| Compound | Case | Method | Remark | Oxygen-17 quadrupolar coupling C_Q [MHz] |
|---|---|---|---|---|
| amorphous InGaZnO4 | O atom (bonded to 2 In, 1 Ga and 1 Zn; 2.79 Å from the defect) at an O vacancy (charge 0; the missing O was bonded to 1 In and 2 Zn; nearest metals Zn at 1.9 Å, In at 1.9 Å, Zn at 2.3 Å, Ga at 2.8 Å and Ga at 3.0 Å) | LAK on r2SCAN geometries | such values missed their lab check; a learned potential made the glass | -1.70 |